Calculated properties

According to r2SCAN+rVV10, a single Pb adatom on Au(111) has a d_min(adatom–Au) at the saddle point of the lowest-energy hopping path of 2.74 Å, an adatom z coordinate at the saddle point of the easiest hop, with the clean surface's topmost atom at z = 0 of 2.19 Å, a Bader charge at the saddle point for the most favorable hop of 0.68 e and an absolute value of the Hirshfeld-projected spin moment on the adatom, easiest-hop TS of 0.00 μB.